DFT results

DFT (r2SCAN) predicts that an NbOI2-type monolayer of NbOCl2 (relaxed from a polar start) (remark: not checked against measurements) has a lattice constant along the metal-oxygen chain axis of 3.881 Å, a lattice constant along the halogen-bridged axis of 6.712 Å, a thickness between the outermost atomic planes of 3.90 Å, a metal dimerization (long minus short metal-metal distance across the halogen bridges) of 0.839 Å, an in-plane 2D electric polarization of 158 pC/m and an effective charge per metal atom averaged over the polar displacement of 9.7 e.

DFT (r2SCAN) gives an O atom (bonded to 2 In and 1 Ga; to 2 In, 1 Ga and 1 Zn without the defect; 2.59 Å from the defect) at an O vacancy (charge 0; the missing O was bonded to 2 In, 1 Ga and 1 Zn; nearest metals In at 2.1 Å, Zn at 2.2 Å, In at 2.3 Å, Ga at 2.4 Å and Zn at 3.3 Å) in non-crystalline InGaZnO4 (remark: such values missed their lab check; a learned potential made the glass; the sign means little, as η is near 1) a ¹⁷O C_Q of 3.12 MHz and an electric-field-gradient (EFG) asymmetry η of 0.92.

hybrid DFT (HSE06) predicts that a near-interface Ge dangling bond backed by three Ge, HfO2 on Ge(001) (0.7 Å into the Ge from interface 2, the lower (001) face of Ge against HfO2, total charge 0, reaction: Ge• + H2 → Ge-H + H) (remark: one path at one site in one model; the released atom ends up bonded, not free; an end point may not be fully relaxed; may include a change elsewhere in the stack; not checked against measurements) has a final-state energy, E_FS, with the bare neutral dangling bond and H2 in the gas phase as the energy zero of 0.66 eV and an E(separated products) − E(separated reactants) of 1.42 eV.

transition-state theory on optB88-vdW//r2SCAN+rVV10 gives MoO2Cl2 adsorbed on a full inhibitor layer of butylphosphonic acid (bound by BuPO3H2 → PC4H10O3* + ½ H2; 5.4 per nm²), less one molecule per cell, on bare Cu(111) slab (1.48 nm² supercell, gas pressure 10 Pa) (remark: not checked against measurements; the reference layer relaxed to a lower form; with estimated vibrations) a base-10 logarithm of the equilibrium fractional coverage of the intact adsorbate at 400 °C, without reactions of -9.4.

PBE0-D3(BJ)//ωB97X-D3(BJ) predicts that the gas-phase dissociative electron attachment e⁻ + GaMe2Br → GaMe2 + Br⁻ (remark: not checked against measurements) has a thermochemical threshold at 0 K of 0.84 eV.

ωB97X-D3(BJ) gives the reactant complex (RC) of the protolysis HfI4(g) + N2H4(g) → Hf(NH2NH)I3(g) + HI(g) (multiplicity = 1) a scissile Hf–I bond distance of 2.77 Å, a Mayer bond order (MBO) of the Hf–I bond cleaved during the reaction of 0.95, a scissile H–N bond distance of 1.01 Å, a Mayer bond order (MBO) of the H–N bond cleaved during the reaction of 0.94, a r_Hf–N (bond formed during the reaction) of 2.33 Å and a bond order (Mayer) of the Hf–N bond formed on going from reactants to products of 0.82.

DFT-PBEsol gives N/F-substituted SrTiO3 in the perovskite structure (1 O-site N and 1 O-site F per 8 f.u.) (lowest-energy config. found, stress = 0, SG P1, pseudocubic a ≤ b ≤ c, single domain, 0 K, const. strain) (remark: the same calculation in r2SCAN+rVV10 missed its lab check; a very soft mode makes the permittivity uncertain along one axis; functionals disagree on how polar it is; the cell is polar, so this may be a frozen ferroelectric's response; its symmetry isn't settled; omits the quantum motion that keeps real SrTiO3 non-polar) a static relative permittivity ε_r (lowest principal value) of 80.7, a middle eigenvalue of ε_static of 261 and a highest principal value of the static permittivity tensor of 570.

transition-state theory on rev-vdW-DF2//r2SCAN+rVV10 predicts that the reaction (O)2Hf(NEtMe)2* + H2O → (O)2Hf(NEtMe)(OH)* + HNEtMe (co-reactant's ligand exchange; following O-H* + Hf(NEtMe)4 → O-Hf(NEtMe)3* + HNEtMe and then O-H* + O-Hf(NEtMe)3* → (O)2Hf(NEtMe)2* + HNEtMe; the grafted Hf is bonded to three O of the surface) on hydroxylated monoclinic HfO2(-111), with 2.3 terminal OH and 2.3 bridging OH per nm² (1.31 nm² cell) (remark: r2SCAN+rVV10 missed its lab check on barriers; the products lie above the transition state) has a log10 of the rate coefficient in s⁻¹ for crossing the barrier out of the adsorbed state at 100 °C of 4.9, a log10 of the rate coefficient in s⁻¹ for crossing the barrier out of the adsorbed state at 200 °C of 6.6, a log10 of the rate coefficient in s⁻¹ for crossing the barrier out of the adsorbed state at 300 °C of 7.7 and a log10 of the rate coefficient in s⁻¹ for crossing the barrier out of the adsorbed state at 400 °C of 8.5.

LC-ωPBE-D3(BJ)/SMD//B3LYP-D4 with no outer waters and a literature proton hydration energy predicts that the dissociation of aqueous [InF3(H2O)4] into [InF3(OH)(H2O)2]⁻, H⁺ and H2O (remark: the same calculation in ωB97M-V/SMD missed its lab check; the method's mean absolute error on like measurements is 4.1 log units) has an acid ionization constant (pK_a) at 25 °C of 4.1.

ωB97M-V/SMD//B3LYP-D4 gives the third intermediate in the aqueous cleavage of the Ge-O bond of Ge(OH)2F-OSiH3 (a cluster model of SiGe's oxide) by HF2⁻ (3 further explicit waters, etchant at 1 mol/L, associative path; at this point: adduct) a WBI of the Ge–O bond to the leaving group of 0.35, an IAO partial charge of the central Ge of 1.79 e and an intrinsic atomic orbital (IAO) charge of the departing oxygen of -0.84 e.

LAK on r2SCAN geometries predicts that a Zn atom (bonded to 4 O; 2.56 Å from the defect) at interstitial H (charge -1; as a hydroxyl; nearest metals Zn at 2.4 Å, In at 2.5 Å, Zn at 2.6 Å, In at 2.6 Å and Zn at 2.8 Å) in amorphous In-Zn oxide (In:Zn = 1:3) (remark: such values missed their lab check; a learned potential made the glass; metals trap two of the electrons, and in HSE06 such forms are almost never as stable as charge +1; includes a lasting rearrangement of the glass) has a ⁶⁷Zn C_Q of 15.0 MHz.

r2SCAN+rVV10//rev-vdW-DF2 predicts that c-[C(C(CH2)2)CHCHC(CH3)CHCH]* + O* → c-[C(C(CH2)2)CCHC(CH3)CHCH]* + OH* on Ru(10-15) (remark: the same calculation in rev-vdW-DF2 missed its lab check) has an E_a relative to separately adsorbed reactants of 1.82 eV.

ωB97M-V/SMD//B3LYP-D4 gives the second transition state in the aqueous cleavage of the Si-O bond of Si(OSiH3)2F-OSiH3 (a cluster model of SiO2) by water (helped by H2SO4) (3 further explicit waters, etchant at 1 mol/L, its parts already together, associative path; at this point: 2 H transfers) a WBI of the Si–O bond to the leaving group of 0.45, an IAO partial charge of the central Si of 1.93 e and an intrinsic atomic orbital (IAO) charge of the departing oxygen of -0.91 e.

ωB97M-V/SMD//B3LYP-D4 with no outer waters predicts that [MnF3(H2O)3] (solvent: water) (octahedral, S = 2) has an orbital energy of the HOMO of -10.602 eV, an ε_LUMO (orbital may be diffuse) of -0.588 eV, a ΔG_solv (implicit solvent) of -173.0 kJ mol⁻¹ and a dipole moment μ of 12.87 D.

ωB97M-V//ωB97X-D3(BJ) gives gaseous WH4 (name: tungsten tetrahydride) (remark: not checked against measurements) a vertical IP of 8.93 eV, an adiabatic ionization energy of 8.90 eV, an EA (vertical) of 0.54 eV, an adiabatic electron affinity (AEA) of 0.96 eV and a vertical detachment energy of the anion of 1.40 eV.

HSE06 on r2SCAN+rVV10 geometries gives a free-standing (011) slab of polar orthorhombic (Pca21) ZrO2 with 8 cation layers (polar axis: c, substitution: 3 O → 2 N, substitutions per face per cell: 1, cell area: 38 Å²) (remark: this method missed its lab check; it may have no barrier to the lower form; only metastable; the k-mesh can miss a band edge) an ionisation energy from the bulk band edge (polarisation's positive face) of 6.36 eV and an ionisation potential from the bulk valence band maximum at the negatively polarised face of 7.41 eV.